| crystal | system | method | remark | C_Q (e²qQ/h) of ¹⁷O [MHz] |
|---|---|---|---|---|
| amorphous InGaZnO4 of low density (4.75 g/cm³) | O atom (bonded to 1 In, 1 Ga and 1 Zn; 3.49 Å from the defect) at an O vacancy (charge +2; the missing O was bonded to 1 In, 1 Ga and 1 Zn; nearest metals Zn at 1.9 Å, In at 2.2 Å, Ga at 2.5 Å, Ga at 3.2 Å and Ga at 3.3 Å) | LAK on r2SCAN geometries | such values missed their lab check; a learned potential made the glass | 4.16 |